DFT results

compound  case  method  remark  result
clean RuAl(110)  ordered monolayer of the phosphonic acid C8H19O3P (R-PO(OH)2 → RPO3H* + ½ H2, R = octyl), grafting density 3.99 molecules/nm², 1 per simulation cell  rev-vdW-DF2  this kind of calculation missed its lab check; r2SCAN+rVV10's magnetism here may be an artefact; such changes were mostly too negative  WF shift vs. uncoated substrate -1.06 eV
alpha-tellurium dioxide  Gd substituting for Te, chemical potentials referenced to the elemental phases  rev-vdW-DF2 with HSE06 band edges  not converged with the cell's size; the guest's 4f shell is frozen; not checked against measurements  energy of defect formation with the Fermi level at the gap centre -6.51 eV; thermodynamically stable charge state at E$_F$ = E$_{VBM}$ + E$_g$/2 -1 e
amorphous In-Ga oxide (In:Ga = 1:2)  O atom (bonded to 3 Ga at 1.85 to 1.91 Å), defect-free, quenched sample 7  r2SCAN with semicore states  such values missed their lab check; a learned potential made the glass  ¹⁷O NMR quadrupolar coupling parameter C_Q 5.61 MHz
α-cristobalite SiO$_2$(101) with a single-silanol density of 4.9 nm⁻²  band of the Si-O stretch of OH bonded to Si (mixed with the motion of the slab's own bonds; the higher in wavenumber of 2 such; one mode per cell) at the reacting site before the step O-HfI3* + H2O → O-HfI2(OH)* + HI (earlier: HfI4 binds at O-H and loses I as HI), computational cell 1.6 nm² in area  PBEsol  -  average bond length for the stretching mode 1.620 Å